amorphous Si3N4 with 4.3 NH2 and 4.3 NH per nm², reaction NH2* + benzotriazole → C6H4N3* + NH3, 1.16 nm² cell, gas at 10 Pa by transition-state theory on r2SCAN+rVV10 (remark: this method missed its lab check on sticking probabilities; its edge-sharing tetrahedra may be unusually reactive; one patch of a glass that a learned potential made; the saddle may be that of another motion; the slab has a lower form) → base-10 logarithm of the per-site net rate in s⁻¹ at 150 °C, assuming no competing reactions -2.2, base-10 logarithm of the per-site net rate in s⁻¹ at 250 °C, assuming no competing reactions -1.8, base-10 logarithm of the per-site net rate in s⁻¹ at 350 °C, assuming no competing reactions -1.6, base-10 logarithm of the per-site net rate in s⁻¹ at 450 °C, assuming no competing reactions -1.3
amorphous SiO<sub>2</sub> surface with an OH density of 4.1 nm⁻², reaction Mo(CO)6 → Mo(CO)5* + CO at a full inhibitor layer of (dimethylamino)trimethylsilane (bound by SiMe3(NMe2) + H* → SiC3H9* + C2H7N; 2.8 per nm²), less one molecule per cell,, 1.45 nm² periodic slab, gas held at 10 Pa by transition-state theory on optB88-vdW//r2SCAN+rVV10 (remark: not checked against measurements; one patch of a glass that a learned potential made; the slab has a lower form; with estimated vibrations) → base-10 logarithm of the per-site net rate in s⁻¹ at 150 °C, assuming no competing reactions -7.3, base-10 logarithm of the per-site net rate in s⁻¹ at 250 °C, assuming no competing reactions -5.9, base-10 logarithm of the per-site net rate in s⁻¹ at 350 °C, assuming no competing reactions -4.9
bare Ru(0001) slab, reaction HfCp(NMe2)3 → Hf(C5H5)(NMe2)2* + NMe2* (HfCp(NMe2)3 = (cyclopentadienyl)tris(dimethylamido)hafnium) at a full inhibitor layer of hexanethiol (bound by HexSH → C6H13S* + ½ H2; 5.7 per nm²), less one molecule per cell,, 1.57 nm² periodic slab, gas held at 10 Pa by transition-state theory on rev-vdW-DF2//r2SCAN+rVV10 (remark: not checked against measurements; a structure isn't fully relaxed; from a constrained structure, not a true saddle; the final products' energy is unknown; the inhibitors move aside, over an unknown barrier; with estimated vibrations) → base-10 logarithm of the per-site net rate in s⁻¹ at 150 °C, assuming no competing reactions -67.2, base-10 logarithm of the per-site net rate in s⁻¹ at 250 °C, assuming no competing reactions -55.7, base-10 logarithm of the per-site net rate in s⁻¹ at 350 °C, assuming no competing reactions -47.8
bare W(110) slab, reaction Ru(EtCp)2 → C14H17Ru* + H* (by C-H scission; Ru(EtCp)2 = bis(ethylcyclopentadienyl)ruthenium) at a full inhibitor layer of ethanol (bound by EtOH → C2H5O* + ½ H2; 6.7 per nm²), 1.48 nm² periodic slab, gas held at 10 Pa by transition-state theory on rev-vdW-DF2//r2SCAN+rVV10 (remark: not checked against measurements; an unconfirmed saddle; assumes that the H is carried off; with estimated vibrations) → base-10 logarithm of the per-site net rate in s⁻¹ at 150 °C, assuming no competing reactions -19.5, base-10 logarithm of the per-site net rate in s⁻¹ at 250 °C, assuming no competing reactions -16.1, base-10 logarithm of the per-site net rate in s⁻¹ at 350 °C, assuming no competing reactions -13.8
amorphous Al<sub>2</sub>O<sub>3</sub> surface with an OH density of 7.2 nm⁻², reaction MoF6 → MoF5* + F* at a full inhibitor layer of bis(dimethylamino)dimethylsilane (bound by SiMe2(NMe2)2 + H* → SiC4H12N* + C2H7N; 1.8 per nm²), 1.11 nm² periodic slab, gas held at 10 Pa by transition-state theory on HSE06-D3(BJ)//r2SCAN+rVV10 (remark: not checked against measurements; from a constrained structure, not a true saddle; in the adsorbed product the ligand only bridges to the surface; its electronic state is in doubt; one patch of a glass that a learned potential made; other bonds change too; the slab has a lower form; the top may be a constrained point on the way into the layer; with estimated vibrations) → base-10 logarithm of the per-site net rate in s⁻¹ at 250 °C, assuming no competing reactions 0.6, base-10 logarithm of the per-site net rate in s⁻¹ at 400 °C, assuming no competing reactions 0.6, base-10 logarithm of the per-site net rate in s⁻¹ at 550 °C, assuming no competing reactions 0.4
amorphous HfO<sub>2</sub> surface with an OH density of 6.7 nm⁻², reaction Hf(NEtMe)4 → HfC12H32N4(H)* (in which the surface's O-H bond parts, with what it took from the surface in brackets; Hf(NEtMe)4 = tetrakis(ethylmethylamido)hafnium) at a full inhibitor layer of butylphosphonic acid (bound by BuPO3H2 + OH* → PC4H10O3* + H2O; 3.3 per nm²), less one molecule per cell,, 1.19 nm² periodic slab, gas held at 10 Pa by transition-state theory on HSE06-D3(BJ)//r2SCAN+rVV10 (remark: not checked against measurements; from a constrained structure, not a true saddle; one patch of a glass that a learned potential made; the product can fall back, so it assumes a further step that takes 1 s; with estimated vibrations) → base-10 logarithm of the per-site net rate in s⁻¹ at 150 °C, assuming no competing reactions 1.5, base-10 logarithm of the per-site net rate in s⁻¹ at 250 °C, assuming no competing reactions -2.1, base-10 logarithm of the per-site net rate in s⁻¹ at 350 °C, assuming no competing reactions -5.1